DFT results

Compound	Symmetry	System	Theory	Remark	Result
ReOF2	C2/m	sheet, 2 layers	r2SCAN+rVV10	-	density of states within about 0.2 eV of the Fermi level 0.179 states/eV per atom
tetragonal Ru2LaGeSi(100) surface	No. 107	4.2 Å film	HSE12	-	density of states within about 0.2 eV of the Fermi level 0.533 states/eV per atom
MgNi5	Cmmm	(010) surface, 10.7 Å film	DFT-r2SCAN	-	density of states within about 0.2 eV of the Fermi level 0.962 states/eV per atom; spin polarisation near the Fermi level -70.51 %; largest spin moment on one atom 0.797 μB
Rh7Co2	P-31m	(10-10) surface, 7.9 Å film	r2SCAN+rVV10	not the ground state	density of states within about 0.2 eV of the Fermi level 1.225 states/eV per atom; spin polarisation near the Fermi level 0.48 %; largest spin moment on one atom 2.303 μB
rhombohedral Nb2TaTiC3(11-20) surface	No. 160	6.2 Å film	DFT-HSE06	-	density of states within about 0.2 eV of the Fermi level 0.437 states/eV per atom
Ag2Pd5Sc	-	slab cut parallel to the (100) plane, about 8 Å thick ({110} on the underlying tetragonal axes)	HSE12	-	density of states within about 0.2 eV of the Fermi level 0.226 states/eV per atom
hexagonal GaNi3Te2	No. 194	2D form, 1 layer	rVV10	-	density of states within about 0.2 eV of the Fermi level 0.674 states/eV per atom
tetragonal SnIn2AgSr	No. 107	-	DFT-PBEsol	-	density of states within about 0.2 eV of the Fermi level 0.230 states/eV per atom
TaWMo	Fmm2	-	DFT-PBEsol	-	density of states within about 0.2 eV of the Fermi level 0.478 states/eV per atom; mean Fermi velocity 7.657 10⁵ m/s
Sc2FeAl4Ge2	I4/mmm	(101) surface, 7.8 Å film	DFT (LDA)	-	density of states within about 0.2 eV of the Fermi level 0.622 states/eV per atom
hexagonal CoZrC(10-10) surface	No. 189	15.4 Å film	HSE12s	-	density of states within about 0.2 eV of the Fermi level 0.175 states/eV per atom; spin polarisation near the Fermi level 44.85 %; largest spin moment on one atom 2.213 μB
monoclinic HfScTe4	No. 10	2D form, 3 layers	r2SCAN+D3(BJ)	-	density of states within about 0.2 eV of the Fermi level 0.346 states/eV per atom